Within optB88-vdW, Cr3Co5 in Cmmm is found to have a density of states within about 0.4 eV of the Fermi level of 1.590 states/eV per atom and a largest spin moment on one atom of 0.000 μB.

Within HSE06, monoclinic Ni₄CoAu₂In₃ in #6 is found to have a density of states within about 0.4 eV of the Fermi level of 0.393 states/eV per atom, a spin polarisation near the Fermi level of -6.42 %, a largest spin moment on one atom of 2.046 μB and an energy of mixing from Ni4Au3In3 and Ni4Co3In3 in the P2/m structure of 27.47 meV/atom.

orthorhombic NbW₃S₆Se₂ in #38 was studied in GFN1-xTB (tight binding), where its density of states within about 0.4 eV of the Fermi level equals 0.352 states/eV per atom.

Within PBEsol, orthorhombic HfNb₂IrO₈ in #65 is found to have a density of states within about 0.4 eV of the Fermi level of 0.145 states/eV per atom, a shear modulus (Hill average) of 94.51 GPa, a Young's modulus (Hill average) of 251.8 GPa, a Poisson's ratio (Hill average) of 0.332, a longitudinal speed of sound in a polycrystal of 6.799 km/s and a transverse speed of sound in a polycrystal of 3.406 km/s.

Within v2-sregTM, Be substituting for Al in WAl12 in Im-3 (2.08% Be) (remark: doubtful) is found to have a density of states within about 0.4 eV of the Fermi level of 0.345 states/eV per atom.

In4AlN3P2 in R3m was studied in PBEsol, where its density of states within about 0.4 eV of the Fermi level equals 0.096 states/eV per atom.

Br substituting for S (next to 3 Nb) in NbPtS4 in P-3m1 (1 in 16) was studied in r²SCAN+D3(BJ), where its density of states within about 0.4 eV of the Fermi level equals 0.303 states/eV per atom.

Within r2SCAN, Ga incorporated on the Ge sublattice (site 2 of 4) in rhombohedral Sn₃Ge₄ in #166 (1-in-24 replacement) is found to have a density of states within about 0.4 eV of the Fermi level of 0.117 states/eV per atom.

Within r2SCAN, W incorporated on the Ta sublattice in tetragonal Ta₂Nb₂Mn in #139 (1-in-10 replacement) is found to have a density of states within about 0.4 eV of the Fermi level of 0.792 states/eV per atom.

Within PBEsol, S incorporated on the P sublattice in monoclinic La₄GePTe₂ in #10 (1-in-4 replacement) is found to have a density of states within about 0.4 eV of the Fermi level of 0.370 states/eV per atom.

YScSb2 in R-3m was studied in PBEsol, where its density of states within about 0.4 eV of the Fermi level equals 0.189 states/eV per atom.

Within HSE12s, Ta incorporated on the W sublattice in trigonal WH in #164 (1-in-18 replacement) is found to have a density of states within about 0.4 eV of the Fermi level of 0.315 states/eV per atom.

Within vdW-DF3-opt1, rhombohedral Ti₂MoCo₆Ni₃ in #160 is found to have a density of states within about 0.4 eV of the Fermi level of 0.990 states/eV per atom.

A neutral Ta vacancy in K3ZrTa2O9 in P-3m1 (30-atom cell) was studied in HSE06, where its density of states within about 0.4 eV of the Fermi level equals 0.207 states/eV per atom.

Within r2SCAN, a substitutional Cr atom in hcp Co in #194 (1-in-36 replacement) (remark: doubtful) is found to have a density of states within about 0.4 eV of the Fermi level of 0.808 states/eV per atom, a spin polarisation near the Fermi level of -65.28 %, a net spin moment of the cell of 55.6 μB and a largest spin moment on one atom of 2.940 μB.

Within r²SCAN+rVV10, tetragonal BaMnAlIn₂ in #123 is found to have a density of states within about 0.4 eV of the Fermi level of 0.465 states/eV per atom.

Within mBEEF, cubic Ba₃MgO in #221 is found to have a density of states within about 0.4 eV of the Fermi level of 0.856 states/eV per atom.

Within r2SCAN, In incorporated on the Sn sublattice in tetragonal PdAuSn₄ in #123 (1-in-16 replacement) is found to have a density of states within about 0.4 eV of the Fermi level of 0.385 states/eV per atom.

Within HSE06, a neutral Ge-site vacancy in rhombohedral Mg₄Ag₃Ge in #166 (periodic cell with 32 atoms) is found to have a density of states within about 0.4 eV of the Fermi level of 0.267 states/eV per atom.

Within TASK, Zn incorporated on the Si sublattice (5-fold site) in monoclinic ZrNi₂Si₃ in #12 (1-in-24 replacement) is found to have a density of states within about 0.4 eV of the Fermi level of 0.362 states/eV per atom.

ZrTiNbN3 in C2/c was studied in r2SCAN, where its density of states within about 0.4 eV of the Fermi level equals 0.402 states/eV per atom.

cubic ZrSc₃N₄ in #221 was studied in r2SCAN, where its density of states within about 0.4 eV of the Fermi level equals 0.145 states/eV per atom.

Sn incorporated on the Fe sublattice (next to 8 Fe) in D03 Fe₃Si (1-in-24 replacement) was studied in r2SCAN, where its density of states within about 0.4 eV of the Fermi level equals 0.767 states/eV per atom, its spin polarisation near the Fermi level equals -47.05 %, its net spin moment of the cell equals 50.22 μB and its largest spin moment on one atom equals 2.740 μB.

Within rev-vdW-DF2, neutral antisite La on the Mg sublattice (site 2 of 2) in hexagonal Mg₂La in #194 (periodic cell with 36 atoms) is found to have a density of states within about 0.4 eV of the Fermi level of 1.128 states/eV per atom.

Within PBEsol, C incorporated on the N sublattice (site 3 of 6) in trigonal Zr₃Ti₂NbN₆ in #156 (with 4.17% carbon) is found to have a density of states within about 0.4 eV of the Fermi level of 0.370 states/eV per atom.

Cl incorporated on the Te sublattice in hexagonal PdTe (1-in-24 replacement) was studied in r²SCAN+SOC (remark: doubtful), where its density of states within about 0.4 eV of the Fermi level equals 0.443 states/eV per atom.

Within EV93, tetragonal V₂CoAl in #139 is found to have a density of states within about 0.4 eV of the Fermi level of 0.859 states/eV per atom, a spin polarisation near the Fermi level of 2.44 % and a largest spin moment on one atom of 0.481 μB.

A neutral vanadium-site vacancy in orthorhombic VCr₃ in #63 (periodic cell with 32 atoms) was studied in r²SCAN+rVV10, where its density of states within about 0.4 eV of the Fermi level equals 0.700 states/eV per atom.

Within HSE06, Ni substituting for Ga in D03 Fe3Ga in Fm-3m (25% Ni) is found to have a density of states within about 0.4 eV of the Fermi level of 0.349 states/eV per atom, a spin polarisation near the Fermi level of -33.21 %, a net spin moment of the cell of 36.41 μB and a largest spin moment on one atom of 3.227 μB.

trigonal TaSi₂ in #153 was studied in optPBE-vdW, where its density of states within about 0.4 eV of the Fermi level equals 0.299 states/eV per atom.

Within PBEsol, a neutral Sb-site vacancy in monoclinic Rh₄Sn₃Sb in #6 (periodic cell with 32 atoms) is found to have a density of states within about 0.4 eV of the Fermi level of 0.493 states/eV per atom.

As substituting for Pb (9-fold site) in Sr5Pb3F in Fmmm (1 in 12) was studied in r²SCAN+SOC, where its density of states within about 0.4 eV of the Fermi level equals 0.426 states/eV per atom.